Simulation summary

amorphous InGaZnO4, O atom (bonded to 3 In and 1 Zn; 2.74 Å from the defect) at interstitial H (charge +1; as a hydroxyl; nearest metals Zn at 2.3 Å, Zn at 2.5 Å, In at 2.5 Å, In at 2.6 Å and In at 2.8 Å) by r2SCAN (remark: not checked against measurements; a learned potential made the glass; without the cell's charged background, about 0.2 eV higher per unit of positive charge; with the core hole its sign may differ) → initial-state O 1s core-level binding energy shift relative to the O average in the defect-free film -0.40 eV, ΔE_B(O 1s, initial state) with respect to the same site in the defect-free cell 0.09 eV
hydroxylated m-HfO2(001) with 7.6 bridging OH/nm², loss peak (mostly the O-H stretch of OH bonded to two Hf) in the infrared difference spectrum (after less before, reacting groups only, field normal to the surface, 20 cm-1 line width) of the step O-H* + HfCl4 → O-HfCl3* + HCl, 1.1 nm² cell by r²SCAN+rVV10 (remark: such values missed their lab check in r2SCAN+rVV10; the product may have lower forms) → band position (harmonic approximation) 3817 cm^-1
aniline adsorbed on dried amorphous SiO2, with strained, exposed Si and 1.4 free OH per nm², coverage 0.69 per nm², intact by RPBE-D3//r²SCAN+rVV10 (remark: the same calculation in r2SCAN+rVV10 missed its lab check; one small patch, and a learned potential made the glass; the surface is metastable, as it has a lower form) → adsorption energy (negative if bound) -1.61 eV
the reaction Ru(Me-amd)* + O* → Ru(CH3NC(CH2)NCH3)* + OH* on Ru(10-11), Me-amd: N,N'-dimethylacetamidinate by rev-vdW-DF2 (remark: the barrier may be too low, as DFT didn't follow the whole path) → transition-state C–H bond length for the bond being broken 1.57 Å, H-O separation at the saddle point for the nascent bond 1.11 Å, ν_imag of the transition state (magnitude, slab frozen) 595 cm^-1, net adsorbate charge at the transition state from Bader analysis -0.99 e, ZPE difference between transition state and initial state -0.13 eV